Computed values

According to r²SCAN + spin-orbit coupling, RaCeO3 (Imma, No. 74) has a depth of the split-off band below the valence-band maximum of 0.56 eV, an energy separation of the spin-split valence bands of 0.00 meV, a spin-splitting parameter α of the valence band of 0.00 eV Å, a spin splitting ΔCB of 0.00 meV and a spin-splitting parameter α of the conduction band of 0.00 eV Å.

According to r²SCAN + spin-orbit coupling, Na3Y3ZrS8 (R-3m, No. 166) has a depth of the split-off band below the valence-band maximum of 0.11 eV, an energy separation of the spin-split valence bands of 0.00 meV, a spin-splitting parameter α of the valence band of 0.00 eV Å, a spin splitting ΔCB of 0.00 meV and a spin-splitting parameter α of the conduction band of 0.00 eV Å.

At the r²SCAN + spin-orbit coupling level, Ba2La2Se5 (Cmce, No. 64) shows a depth of the split-off band below the valence-band maximum of 0.43 eV, an energy separation of the spin-split valence bands of 0.00 meV, a spin-splitting parameter α of the valence band of 0.00 eV Å, a spin splitting ΔCB of 0.00 meV and a spin-splitting parameter α of the conduction band of 0.00 eV Å.

At the r²SCAN + spin-orbit coupling level, K2BaSnTe4 (I-42m, No. 121) shows a depth of the split-off band below the valence-band maximum of 0.44 eV, an energy separation of the spin-split valence bands of 11 meV, a spin-splitting parameter α of the valence band of 0.26 eV Å and a spin splitting ΔCB of 0.00 meV.

At the r²SCAN + spin-orbit coupling level, Cs5ClF4 (C2/m, No. 12) shows a depth of the split-off band below the valence-band maximum of 0.11 eV, an energy separation of the spin-split valence bands of 0.00 meV, a spin-splitting parameter α of the valence band of 0.00 eV Å, a spin splitting ΔCB of 0.00 meV and a spin-splitting parameter α of the conduction band of 0.00 eV Å.

At the r²SCAN + spin-orbit coupling level, ordered Ba0.5Ca0.5Te (R-3m, No. 166) shows a depth of the split-off band below the valence-band maximum of 0.85 eV, an energy separation of the spin-split valence bands of 0.00 meV, a spin-splitting parameter α of the valence band of 0.00 eV Å, a spin splitting ΔCB of 0.00 meV and a spin-splitting parameter α of the conduction band of 0.00 eV Å.

According to r²SCAN + spin-orbit coupling, ZrOSe (P213, No. 198) has a depth of the split-off band below the valence-band maximum of 0.37 eV, an energy separation of the spin-split valence bands of 0.00 meV and a spin splitting ΔCB of 31 meV.

At the r²SCAN + spin-orbit coupling level, Sr3AsBrCl2 (P4/mmm, No. 123) shows a depth of the split-off band below the valence-band maximum of 0.19 eV, an energy separation of the spin-split valence bands of 0.00 meV, a spin-splitting parameter α of the valence band of 0.00 eV Å, a spin splitting ΔCB of 0.00 meV and a spin-splitting parameter α of the conduction band of 0.00 eV Å.

According to r²SCAN + spin-orbit coupling, MgGa2Te2Se2 (C2, No. 5) has a depth of the split-off band below the valence-band maximum of 0.64 eV, an energy separation of the spin-split valence bands of 0.00 meV, a spin-splitting parameter α of the valence band of 0.11 eV Å, a spin splitting ΔCB of 0.00 meV and a spin-splitting parameter α of the conduction band of 0.23 eV Å.

According to r²SCAN + spin-orbit coupling, Ba2TeBr2 (P-3m1, No. 164) has a depth of the split-off band below the valence-band maximum of 0.68 eV, an energy separation of the spin-split valence bands of 0.00 meV, a spin-splitting parameter α of the valence band of 0.00 eV Å, a spin splitting ΔCB of 0.00 meV and a spin-splitting parameter α of the conduction band of 0.00 eV Å.

At the r²SCAN + spin-orbit coupling level, NaSrIrH6 (F-43m, No. 216) shows a depth of the split-off band below the valence-band maximum of 0.58 eV, an energy separation of the spin-split valence bands of 34 meV, a spin splitting ΔCB of 5 meV and a spin-splitting parameter α of the conduction band of 0.14 eV Å.

At the r²SCAN + spin-orbit coupling level, Ca4SbPO (I4mm) shows a depth of the split-off band below the valence-band maximum of 0.32 eV, an energy separation of the spin-split valence bands of 0.00 meV and a spin splitting ΔCB of 0.00 meV.

According to r²SCAN + spin-orbit coupling, wurtzite AlAs (P63mc) has a depth of the split-off band below the valence-band maximum of 0.30 eV, an energy separation of the spin-split valence bands of 0.00 meV and a spin splitting ΔCB of 0.00 meV.

According to r²SCAN + spin-orbit coupling, Sr2ZrGeO6 (Fm-3m) has a depth of the split-off band below the valence-band maximum of 0.018 eV, an energy separation of the spin-split valence bands of 0.00 meV, a spin-splitting parameter α of the valence band of 0.00 eV Å, a ΔSO (conduction band) of 0.079 eV and a spin splitting ΔCB of 0.00 meV.

According to r²SCAN + spin-orbit coupling, CuScSe2 (C2/m) has a depth of the split-off band below the valence-band maximum of 0.24 eV, an energy separation of the spin-split valence bands of 0.00 meV, a spin-splitting parameter α of the valence band of 0.00 eV Å, a spin splitting ΔCB of 0.00 meV and a spin-splitting parameter α of the conduction band of 0.00 eV Å.

At the r²SCAN + spin-orbit coupling level, Ca6ZrSe8 (Fm-3m) shows a depth of the split-off band below the valence-band maximum of 0.41 eV, an energy separation of the spin-split valence bands of 0.00 meV, a spin-splitting parameter α of the valence band of 0.00 eV Å, a ΔSO (conduction band) of 0.050 eV and a spin splitting ΔCB of 0.00 meV.